First-principles data

Compound; Symmetry; System; Method; Result
Cs2AgAu; Fm-3m; -; r²SCAN+rVV10; "density 6.13 g/cm³; energy above competing phases 84 meV/atom; cohesive energy 2.21 eV/atom"
Y8As3I8; R-3m; -; DFT (PBE); "density 4.73 g/cm³; energy above competing phases 26 meV/atom; cohesive energy 4.15 eV/atom; states at Fermi level 0.32 per eV per atom"
Br3ClO3S2; P-1, triclinic; -; PBE+D3; density 2.82 g/cm³
double perovskite IrLa2NaO6; -; -; DFT (r2SCAN); "density 7.31 g/cm³; energy above competing phases -45 meV/atom; cohesive energy 5.82 eV/atom"
F5GaHg2; Immm, orthorhombic; -; DFT (PBE); "density 7.30 g/cm³; energy above competing phases 0 meV/atom; cohesive energy 2.99 eV/atom"
Cs4PTe; P-3m1, trigonal; -; DFT (PBE); "density 3.73 g/cm³; cohesive energy 2.08 eV/atom; states at Fermi level 0.09 per eV per atom"
B7Ir2Ta2; P-6m2, hexagonal; non-spin-polarized; DFT (PBE); "density 12.56 g/cm³; cohesive energy 7.19 eV/atom; states at Fermi level 0.42 per eV per atom"
Cs2CoBr4; Pnma; -; r²SCAN+U+rVV10; "density 4.15 g/cm³; energy above competing phases -7 meV/atom"
BFeLi2O4; I212121, orthorhombic; -; r²SCAN+U; "density 3.25 g/cm³; energy above competing phases 115 meV/atom"
BaLu2O5Sr; Cmcm, orthorhombic; -; DFT (r2SCAN); "density 7.77 g/cm³; energy above competing phases 53 meV/atom; cohesive energy 6.36 eV/atom"
half-Heusler FeSbTa; -; -; DFT (PBE); "density 11.28 g/cm³; energy above competing phases -105 meV/atom; cohesive energy 5.53 eV/atom"
KS2Sc; P63/mmc, hexagonal; -; r²SCAN+rVV10; "density 2.71 g/cm³; cohesive energy 4.88 eV/atom"
Cs6OTeBr2; R3; -; r²SCAN+rVV10; "density 3.78 g/cm³; energy above competing phases 142 meV/atom; cohesive energy 2.75 eV/atom"
CaO4SiV; Imma, orthorhombic; -; r²SCAN+U; density 3.96 g/cm³
PdSb4U2; P-4m2, tetragonal; -; r²SCAN+rVV10; "density 9.85 g/cm³; energy above competing phases -12 meV/atom; cohesive energy 4.55 eV/atom; states at Fermi level 0.46 per eV per atom"
CuF2O2Si; Cmcm, orthorhombic; -; r²SCAN+rVV10; "density 3.84 g/cm³; energy above competing phases 10 meV/atom; cohesive energy 5.18 eV/atom"
MnNi2S3; P63/mcm, hexagonal; -; DFT (r2SCAN); "density 4.96 g/cm³; cohesive energy 4.23 eV/atom"
RbOH·2H2O; I4mm, tetragonal; -; r²SCAN+D3; "density 2.69 g/cm³; energy above competing phases 16 meV/atom"
CuIn8Sn; P4/mmm, tetragonal; -; DFT (r2SCAN); "density 7.40 g/cm³; cohesive energy 2.59 eV/atom; states at Fermi level 0.39 per eV per atom"
Rb3KNa2P2; P-4m2; -; r²SCAN+rVV10; "density 2.95 g/cm³; energy above competing phases 41 meV/atom; cohesive energy 1.94 eV/atom"
LiMn2SSe2; Cmc21, orthorhombic; -; DFT (r2SCAN); "density 3.65 g/cm³; cohesive energy 3.64 eV/atom; states at Fermi level 0.369 per eV per atom"
Ti3Pt2Be; P21/m; -; r²SCAN+rVV10; "density 9.97 g/cm³; energy above competing phases 76 meV/atom; cohesive energy 5.88 eV/atom; states at Fermi level 0.70 per eV per atom"
Fe2Al; P-3m1; -; DFT (r2SCAN); "density 6.23 g/cm³; energy above competing phases -31 meV/atom; cohesive energy 4.53 eV/atom; states at Fermi level 0.37 per eV per atom"
Ag3As2Rb3; R-3m, rhombohedral; -; DFT (r2SCAN); "density 5.03 g/cm³; energy above competing phases -53 meV/atom; cohesive energy 2.51 eV/atom"